Computed values

Zn2SnO4 (P4122) with Ti on 3.12% of the Zn sites (7.7×10²⁰ cm⁻³), periodic array of neutral dopants, site beside 6 O, at the undoped r2SCAN lattice, no spin-orbit coupling
functional: LAK on r2SCAN geometries
remark: not checked against measurements
average energy above EV of the second-lowest majority-spin Ti d-derived level in the CB: 4.05 eV
bottom of the second-lowest majority-spin Ti d level in the conduction band above the valence band edge: 3.86 eV
highest energy of the second majority-spin Ti d-like level from the bottom in the conduction band above the top of the valence band: 4.14 eV
filling of the second majority-spin Ti d level counted up from the lowest, in the conduction band: 0.0 %
Ti weight of the second-lowest majority-spin Ti d level in the CB: 78 %

Ni2Al3 (space group P-3m1), free-standing [2-1-10] nanowire (d = 0.85 nm), 17 atoms/cell, cell formula Al10Ni7
functional: PBEsol on rescaled r2SCAN geometries
remark: this method missed its lab check on elements' work functions
work function: 4.16 eV

α-Al2O3 (0001), clean surface, reaction Al(OiPr)2* + iPrOH(g) → Al(OiPr)3* + H* (on O) at a top Al atom (originally bonded to 3 O), lateral cell area of 1.37 nm²
functional: r2SCAN+rVV10
remark: not checked against measurements
ligand uptake energy (negative = exothermic): -3.48 eV

surface-fluorinated bixbyite In2O3(111) (F coverage: 3.4 atoms/nm²), ligand transfer F* + Sn(acac)2 → acac* + SnF(acac), which hands acac to a top In atom (originally bonded to 3 O and 3 F), lateral cell area of 1.78 nm²
functional: r2SCAN+rVV10
remark: not checked against measurements; the reagent may bind far more strongly at the surface's O
reactant adsorption energy before reaction (negative means binding): -1.58 eV

gaseous IrBr(CO), name: bromo(carbonyl)iridium
functional: G0W0@ωB97X-D3(BJ)//ωB97X-D3(BJ)
remark: not checked against measurements
BE of occupied level 13 (levels counted from the highest, degeneracies grouped): 19.9 eV
BE of occupied level 14 (levels counted from the highest, degeneracies grouped): 23.1 eV
BE of occupied level 15 (levels counted from the highest, degeneracies grouped): 35.5 eV

Ru transport along the Σ11 (113)/[1-10] symmetric tilt grain boundary in face-centred cubic Ir
functional: RPBE
remark: the same calculation in r2SCAN missed its lab check; not relaxed in its magnetic state
activation energy in the easiest direction minus the bulk value: -1.70 eV
difference between grain-boundary and bulk activation energies plus segregation energy (lowest-barrier direction): -1.70 eV

freestanding ZnO thin film with (10-10) orientation and 6 cation layers derived from the wurtzite structure (P63mc), (2×1) slab cell, clean, 1 In-for-Zn and 1 N-for-O substitutions per 34 Å² surface unit cell, dopants at the slab centre
functional: one-shot HSE06 on r2SCAN+rVV10 orbitals and geometries
remark: not checked against measurements; the k-mesh can miss a band edge
ionization energy averaged over both surfaces: 6.73 eV
E_vac − E_CBM averaged over both faces: 4.66 eV
computed band gap Eg (counting any surface states): 2.07 eV

N on the Si site near the interface of HfO2 on Si(001), top interface HfO2/Si(001), no. 1, 2.1 Å on the Si side
functional: HSE06
remark: one site in one model; shallow levels aren't counted; includes a wider rearrangement of the stack; its depth differs with its charge
energetically favored charge state with EF at the VBM of silicon: 1 e
thermodynamically stable charge state for EF at the Si CBM: -1 e

adsorbate-free β-Ga2O3(010), surface Ga atom (bonded to 3 O, and to N of the adsorbate; level with the adsorbate-free surface's top heavy atom) beside intact adsorbed SiMe3(NMe2), adsorbed at a surface density of 0.73 × 10¹⁴ per cm²
functional: r2SCAN ΔSCF on r2SCAN+rVV10 geometries
remark: its lab check passed, but had no case like this; the surface is metastable, as it has a lower form
Ga 2p3/2 core-level shift with respect to the substrate line: -0.17 eV
initial-state contribution to the substrate-referenced gallium 2p3/2 binding-energy shift: -0.02 eV
Ga 2p3/2 XPS shift due to final-state effects, measured from the substrate's own peak: -0.15 eV

rock-salt MgO, Sc-N pair (Sc_Mg–N_O), global-minimum configuration found for each charge state
functional: DD-r2SCAN
remark: not checked against measurements
ΔV_rel (q = +1, EF = EV): 7.7 Å3
relaxation volume for q = +1, EF at the CBM: 18.1 Å3

gaseous TeO2Cl2, name: dichlorodioxotellurium
functional: G0W0@ωB97X-D3(BJ)//ωB97X-D3(BJ)
BE of occupied level 1 (levels counted from the highest, degeneracies grouped): 12.0 eV

clean NiSi(010) (Pnma setting, b the shortest axis), C atom (bonded to H and 2 C; one of 2 alike) of intact adsorbed CoCp2, adsorbed at a surface density of 0.89 × 10¹⁴ per cm²
functional: RPBE ΔSCF on r2SCAN+rVV10 geometries
remark: its lab check passed, but had no case like this; the thin slab distorts; the surface is metastable, as it has a lower form; partly dissociated, with a bond stretched by over 18%; a bond of the surface opens
C 1s core-level binding energy relative to EF (calibrated against one experimental peak): 284.13 eV

gaseous GaH2(OEt), name: ethoxodihydridogallium
functional: binary-encounter-Bethe (BEB) theory on G0W0 levels//ωB97X-D3(BJ)
remark: not checked against measurements
electron-impact TICS at 12 eV: 0.298 Å²
electron-impact TICS at 15 eV: 1.39 Å²
electron-impact TICS at 20 eV: 3.90 Å²
electron-impact TICS at 30 eV: 7.53 Å²
electron-impact TICS at 50 eV: 10.7 Å²
electron-impact TICS at 70 eV: 11.5 Å²

shorted metal-ferroelectric-metal structure of Pca2_1 HfO2(001) with W(110) as top and bottom electrodes, 8 cation planes thick, bcc W strained to fit the film, abrupt single-domain model, polarization counted from cubic fluorite, with 1/2 N added for each outermost cation at its top interface
functional: RPBE on r2SCAN+rVV10 geometries
remark: not checked against measurements
ΔΦBn (mean of top and bottom interfaces, up minus down polarization): -0.25 eV
energy difference between polarization states (up minus down): 0.07 J/m2

gaseous VCpF, name: (cyclopentadienyl)fluorovanadium
functional: B2GP-PLYP-D3(BJ)//ωB97X-D3(BJ)
remark: not checked against measurements
ionization energy without geometry relaxation: 7.36 eV
adiabatic ionisation potential (AIP): 7.21 eV

interstitial C near the interface of SiO2 on 4H-SiC(11-20), 0.7 Å into the amorphous SiO2 from interface 2, bonded to 1 C + 1 O at charge +2, bonded to 1 O + 2 Si at charge -2
functional: r²SCAN
remark: one site in one model; a lower electronic state wasn't relaxed; includes a wider rearrangement of the stack; the defect moves or rebonds away from this site; its depth differs with its charge; the same calculation in HSE06 missed its lab check
disproportionation energy U_eff for 2 D^q → D^(q+1) + D^(q−1), q = -1: 1.45 eV

aqueous reaction Sc(OH)2(H2O)-OSi(OH)3 + F⁻ (Sc–O cleavage, Sc silicate cluster model), microsolvated by 3 additional H2O, etchant at 1 M, associative route (new group binds the metal first), not the lowest identified
functional: LC-ωPBE-D3(BJ)/SMD//B3LYP-D4
remark: this method missed its lab check; the metal has fewer neighbors than in many solids, so may react far more easily than its film; the metal may hold too few waters; ωB97M-V's barriers on metals are below measured ones; forms with a further bridge, which can be much lower, were left out
overall free-energy barrier ΔG‡ (25 °C, largest climb from the reactants or any earlier minimum): 49.4 kJ/mol

amorphous InGaZnO4 with 6.9 OH per nm², N atom (in C12H29N3Ta; bonded to 2 C and Ta, and to Ga of the surface) of the adsorbed product of the step O-H* + Ta(NtBu)(NEt2)3 → O-Ta(NtBu)(NEt2)2* + HNEt2, coverage 0.86 per nm²
functional: HSE06 ΔSCF on r2SCAN+rVV10 geometries
remark: not checked against measurements; one small patch, and a learned potential made the glass; the surface is metastable, as it has a lower form; the product may have lower forms
core-level N 1s binding-energy shift relative to N bonded to 2 C and Ta in gaseous Ta(NtBu)(NEt2)3: 0.57 eV

hydrogenated amorphous silicon (a-Si:H) containing 10% hydrogen (H12Si108 supercell), reaction Si-H + H2S → Si-SH + H2 of one molecule with one Si-H bond, one bond (d = 1.5 Å) picked for its low-lying product, attacked Si with 1 H and 3 Si neighbours, leaving H with 1 Si neighbours
functional: rev-vdW-DF2 on r2SCAN+rVV10 geometries
remark: barely checked against measurements; a learned potential made the glass; some cells of the glass have a lower form; probably about 0.2 eV too low, to judge by coupled cluster on molecules
E(TS) − E(free molecule) − E(empty glass): 1.31 eV

gaseous Zr(MeCp)2(OMe), name: methoxobis(methylcyclopentadienyl)zirconium
functional: G0W0@ωB97X-D3(BJ)//ωB97X-D3(BJ)
remark: not checked against measurements
BE of occupied level 13 (levels counted from the highest, degeneracies grouped): 14.4 eV
BE of occupied level 14 (levels counted from the highest, degeneracies grouped): 14.4 eV
BE of occupied level 15 (levels counted from the highest, degeneracies grouped): 14.8 eV
BE of occupied level 16 (levels counted from the highest, degeneracies grouped): 16.5 eV
BE of occupied level 17 (levels counted from the highest, degeneracies grouped): 17.5 eV
BE of occupied level 18 (levels counted from the highest, degeneracies grouped): 17.9 eV

SiC (space group F-43m), compression ∥ [100], all other σij = 0
functional: r²SCAN
transverse strain ε⊥ orthogonal to [010] and the load under an applied compressive strain of 0.8%: 0.2 %
transverse strain ε⊥ orthogonal to [010] and the load under an applied compressive strain of 2%: 0.5 %
transverse strain ε⊥ orthogonal to [010] and the load under an applied compressive strain of 4%: 1.1 %
transverse strain ε⊥ orthogonal to [010] and the load under an applied compressive strain of 6%: 1.7 %
transverse strain ε⊥ orthogonal to [010] and the load under an applied compressive strain of 8%: 2.4 %
transverse strain ε⊥ orthogonal to [010] and the load under an applied compressive strain of 10%: 3.1 %

amorphous Ga-Zn oxide (Ga:Zn = 1:5), O atom (neighbours Ga at 1.85 Å (which has 4 O), Zn at 1.91 Å (4 O), Zn at 1.98 Å (3 O); 2.44 Å from the defect) at an O vacancy (charge 0; the missing O was bonded to 1 Ga and 3 Zn; nearest metals Zn at 1.3 Å, Zn at 1.6 Å, Zn at 1.8 Å, Ga at 2.3 Å and Zn at 3.3 Å), 1 eV broadening, energy scale calibrated to ZnO's measured peak
functional: r2SCAN with half a core hole
remark: such values missed their lab check; a learned potential made the glass
X-ray absorption onset E_onset at the O K edge (0.25 Mb criterion): 531.65 eV
spectral centroid Ec of the oxygen K-edge absorption in the range 528 to 548 eV: 538.87 eV
O K-edge NEXAFS peak position (1st of 2): 535.4 eV
energy of the 2nd of 2 maxima in the oxygen K-edge X-ray absorption spectrum: 543.4 eV

a-In–Ga–Zn–O with cation ratio In:Ga:Zn = 1:2:1, In atom (with a share of the trapped electrons; neighbours O at 2.14, 2.25, 2.35, 2.54 and 2.54 Å; nearest metal Ga at 2.70 Å; 3.58 Å from the defect) at interstitial H (charge -1; as a hydroxyl; nearest metals Zn at 2.5 Å, Zn at 2.5 Å, Ga at 2.6 Å, Ga at 2.6 Å and Ga at 2.9 Å)
functional: LAK ΔSCF on r2SCAN geometries
remark: not checked against measurements; a learned potential made the glass; metals trap two of the electrons, and in HSE06 such forms are almost never as stable as charge +1; includes a lasting rearrangement of the glass; without the cell's charged background, about 0.2 eV higher per unit of positive charge
In 3d XPS binding energy shift vs. the mean over In atoms in the defect-free film: -0.09 eV

Ru (space group P63/mmc), brittle cleavage along a (0001) sheet of Pd solutes occupying Ru lattice sites, 3.95 Pd atoms/nm² (1 per 4 primitive in-plane cells), charge-neutral supercell, cleavage plane between atomic layers 2.13 Å apart, Pd in the crystal prior to cleavage
functional: r²SCAN
Bader charge on Pd: -0.28 e
nearest Pd–Ru separation: 2.679 Å
length increase ΔL perpendicular to the sheet: -0.02 Å

GaN(10-10), with one F on each top Ga and one H on each top N, etch step *Ga + *NH + HCl(g) + H2O(g) → *Ga-Cl + *NH-H + H2O(g) (HCl splitting its H-Cl bond over Ga and NH, with H2O as the proton's relay), 0.99 nm² cell
functional: HSE06-D3(BJ)//r2SCAN+rVV10
remark: the product has a lower form
computed electronic gap of the thin product slab (surface states included, no gas-phase products present): 3.86 eV
E_HOMO of the reacted slab (E_vac = 0, any gas product removed): -8.88 eV
position of the slab's lowest empty electronic level after the step and loss of any gaseous product (vacuum level set to zero): -5.02 eV

reaction Cu(acac)2* + H* → Cu(acac)* + Hacac* on Al-terminated θ-CuAl2(001), Hacac: acetylacetone (enol), acac: acetylacetonate
functional: r2SCAN+rVV10//rev-vdW-DF2
remark: the same calculation in rev-vdW-DF2 missed its lab check; the surface itself rearranges
reaction barrier referenced to the separately adsorbed reactants: 2.23 eV

fluorinated monoclinic HfO2(-111), with 18.3 F per nm², then modified (O replaced by 2 F: 2.3 per nm²), recoil ejection of HfF2 from the surface, kick along the outward normal to the group HfF2 as a whole, which has 5 Hf-F bonds to the surface and whose Hf lies 1.52 Å below the highest atom, 1.31 nm² cell at 0 K, one trajectory after a recoil of 10.04 eV, the departing fragment being the kicked atoms with any ligands that hung on them, less any that have broken away
functional: r2SCAN molecular dynamics
remark: may be off, as the trajectory didn't conserve energy well
inward force on the departing fragment at 20.04 fs: 4.05 eV/Å
inward force on the departing fragment at 38.04 fs: 4.88 eV/Å
inward force on the departing fragment at 59.04 fs: 4.57 eV/Å
inward force on the departing fragment at 89.04 fs: 3.99 eV/Å
inward force on the departing fragment at 130.93 fs: 3.27 eV/Å
inward force on the departing fragment at 177.77 fs: -3.37 eV/Å

bulk InP (F-43m) in which 3.12% of the phosphorus sites are occupied by tin (impurity density 6.1×10²⁰ cm⁻³), non-SOC calculation, ordered array of charge-neutral dopants, undoped r2SCAN+rVV10 cell parameters
functional: LAK on r2SCAN geometries
remark: not checked against measurements; its carriers are neither clearly free nor bound
EC(doped) − EC(undoped) with the host cores aligned: 0.061 eV
band-unfolding weight of the CBM state: 94 %
Sn share of the CB edge: 0.6 %
CBM exchange splitting ΔEex (minority − majority): 0.013 eV

bilayer of SnSSe (Se-Sn-S from the bottom) on HfSe2 in AbC AcB stacking, stacking order: bottom → top, anions: uppercase, in-plane lattices: strained to match
functional: LDA
remark: not checked against measurements
computed band gap Eg: 0.26 eV

amorphous In-Ga-Zn oxide (In:Ga:Zn = 1:3:6), O atom (bonded to 1 Ga and 3 Zn; 3.33 Å from the defect) at interstitial H (charge +1; as a hydroxyl; nearest metals Zn at 2.2 Å, Zn at 2.4 Å, Ga at 2.4 Å, In at 2.7 Å and Zn at 2.8 Å)
functional: HSE06 on r2SCAN geometries
remark: such values missed their lab check; a learned potential made the glass
nuclear quadrupole coupling constant C_Q of ¹⁷O: -2.55 MHz

Gd-substituted Pbca Hf0.5Zr0.5O2 (antipolar orthorhombic), Gd/(all cations) = 12.5%, compensating O vacancy site fraction = 3.12%, polar-phase (001) in-plane lattice, ε∥ = 0%, this phase in its lowest-energy epitaxial orientation, single quasirandom Hf14Zr14Gd4O62 supercell
functional: r²SCAN
remark: not checked against measurements
smallest of the three pseudocubic lattice parameters: 5.098 Å
intermediate pseudocubic lattice constant: 5.143 Å
maximum pseudocubic lattice parameter: 5.285 Å

aqueous conversion of [La(C2HO4)(H2O)7]²⁺ (capped square antiprismatic, singlet, ligand bound by 2 carboxyl O, protonated at carboxyl O) to [La(C2HO4)(H2O)8]²⁺ (capped square antiprismatic, singlet, ligand bound by 1 carboxyl O, protonated at carboxyl O), balanced by liquid water; ligand, in any protonation state: oxalate
functional: ωB97M-V/SMD//B3LYP-D4 with no outer waters
remark: not checked against measurements
ΔG⦵ at 25 °C: 9.5 kJ/mol